We ran r2SCAN+rVV10 on tricarbonyl(2,3-dimethylbutadiene)ruthenium adsorbed on a full inhibitor layer of pyridine (bound by pyridine → C5H4N* + ½ H2; 4.5 per nm²), less one molecule per cell, on clean TiN (100) facet (1.78 nm² periodic slab model) (remark: its electronic state is in doubt) and found that its shortest distance from the molecule's O to an inhibitor's H is 2.52 Å, its height of the precursor's Ru above the undisturbed layer's top heavy atom is 2.9 Å and its net Bader charge of the adsorbed molecule is -0.02 e.